First-principles data

r2SCAN meta-GGA predicts that CsTlCl3 (cesium thallium trichloride) (space group Fm-3m) has a crystallographic density D_x of 4.23 g/cc, an energy relative to the most stable decomposition products of 4 meV/atom and an E_coh per atom of 2.90 eV atom⁻¹. r2SCAN+U predicts that K2CoMo3O11 (space group C2/c) has a crystallographic density D_x of 4.82 g/cc and an energy relative to the most stable decomposition products of 119 meV/atom. GGA-PBE gives Na2MnS2 (space group Ibam) a crystallographic density D_x of 2.60 g/cc and an E_coh per atom of 3.42 eV atom⁻¹. GGA-PBE predicts that KPbLuF6 (space group Cmc21) has a crystallographic density D_x of 6.30 g/cc, an energy relative to the most stable decomposition products of 41 meV/atom and an E_coh per atom of 4.84 eV atom⁻¹. r2SCAN+U predicts that Rb3Co2O5 (space group Ama2) has a crystallographic density D_x of 3.80 g/cc. r2SCAN+U gives Ca2MnGaO5 (space group Ima2) a crystallographic density D_x of 4.29 g/cc, an energy relative to the most stable decomposition products of -4 meV/atom and a density of states at the Fermi energy of 0.06 per eV per atom. GGA-PBE predicts that Gd2Mg3Au5 (space group I4/m) has a crystallographic density D_x of 10.94 g/cc, an energy relative to the most stable decomposition products of 16 meV/atom, an E_coh per atom of 3.42 eV atom⁻¹ and a density of states at the Fermi energy of 0.59 per eV per atom. r2SCAN+U predicts that VF2 (space group I41/amd) has a crystallographic density D_x of 3.67 g/cc and an energy relative to the most stable decomposition products of 73 meV/atom. When VF2 (tetragonal, P42/mnm) is measured, the density is 3960 kg/m³, or 3.96 g/cm³. r2SCAN meta-GGA predicts that TlNbO4 (space group P2/c) has a crystallographic density D_x of 7.79 g/cc, an energy relative to the most stable decomposition products of -28 meV/atom and an E_coh per atom of 5.35 eV atom⁻¹. r2SCAN meta-GGA predicts that WI2Cl2 (space group Cmmm) has a crystallographic density D_x of 5.35 g/cc, an energy relative to the most stable decomposition products of 73 meV/atom, an E_coh per atom of 3.15 eV atom⁻¹ and a density of states at the Fermi energy of 0.54 per eV per atom. r2SCAN meta-GGA predicts that rhombohedral chromium trichloride (space group R-3) has a crystallographic density D_x of 2.79 g/cc, an energy relative to the most stable decomposition products of -282 meV/atom and an E_coh per atom of 3.37 eV atom⁻¹. In the lab, CrCl3 (hexagonal) shows a density of 2.87 g/cm³ (298 K). In the lab, CrCl3 (phase not stated) shows a cohesive energy of 3.19 eV per atom (heats of formation). r2SCAN+rVV10 gives Y3O3ICl2 (space group C2/m) a crystallographic density D_x of 4.52 g/cc, an energy relative to the most stable decomposition products of 24 meV/atom and an E_coh per atom of 6.18 eV atom⁻¹.